{"formula": "cubic gallium(III) arsenide", "case": "arsenic vacancy (V(As)), charge +2, spin 1/2, about C3v symmetry, nucleus: Ga with 3 As at 2.41 to 2.42 Å, with the most spin, mean of 3 alike", "xc": "DD-PBE0 on HSE06 geometries", "remark": "this charge is never the stable one; the isotropic part lacks core polarization", "isotropic ⁶⁹Ga hyperfine coupling a [MHz]": 92.4, "axial ⁶⁹Ga hyperfine coupling b (A∥ = a + 2b) [MHz]": 31.7}
{"formula": "wurtzite GaN", "sg": "P63mc", "case": "Mg on Ga's site next to a vacancy of N, charge +1, spin 1/2, about Cs symmetry, nucleus: Ga with 3 N at 1.89 to 1.90 Å, with the most spin, mean of 2 alike", "xc": "r²SCAN on HSE06 geometries", "remark": "this charge is never the stable one; the isotropic part lacks core polarization; in a test radical the isotropic part was over 25% off the all-electron value", "isotropic ⁶⁹Ga hyperfine coupling a [MHz]": 104, "axial ⁶⁹Ga hyperfine coupling b (A∥ = a + 2b) [MHz]": 32.6}